[HSE06] NbPd2 (space group Immm): density of states within about 0.4 eV of the Fermi level = 0.507 states/eV per atom
[GFN1-xTB (tight binding)] In6AlGa3P10 (space group C2): longitudinal speed of sound in a polycrystal = 5.170 km/s, transverse speed of sound in a polycrystal = 2.697 km/s, elastic Debye temperature = 309.4 K
[HSE06] CaO2 (001) surface (space group Immm, orthorhombic), 11.4 Å film: ionization potential = 4.78 eV
[PBEsol+DMFT] Ba2RuO2Se2 (space group C2/m, monoclinic), arsenic-for-selenium substitution, 25% As: largest lasting moment of a d shell in the paramagnet = 1.663 μB, largest instantaneous moment of a d shell = 2.115 μB
[LDA] Mg4LaCePtCu (space group Amm2, orthorhombic): energy of formation = -0.35 eV per atom
[PET-OMat-S (machine-learned potential)] CoAg3Cu2 (100) surface (space group C2/m, monoclinic), 12.3 Å film: surface energy = 1.07 J/m²
[PBEsol] ScAgGe (11-20) surface (space group P-6m2, hexagonal), 4.3 Å film: density of states within about 0.2 eV of the Fermi level = 0.824 states/eV per atom
[GAM] PtAgBi2 (space group P-3m1, trigonal), magnesium-for-bismuth substitution, 1 in 18: density of states within about 0.4 eV of the Fermi level = 0.357 states/eV per atom
[PBEsol] Pd8Cu, (110)-oriented film, about 12 Å thick ({100} on the underlying cubic axes), with Ni for the outermost Pd: net moment = 0.41 μB per atom
[rVV10] NbS2 (space group R3m, rhombohedral), 2D slab, 1 layer: work function = 5.46 eV
[r2SCAN+SOC] NbPd4 (space group I4/m): density of states within about 0.4 eV of the Fermi level = 0.717 states/eV per atom
[HSE06] Pt3In2 (space group P6_3/mmc, hexagonal), gallium-for-platinum substitution, 1 in 24: density of states within about 0.4 eV of the Fermi level = 0.203 states/eV per atom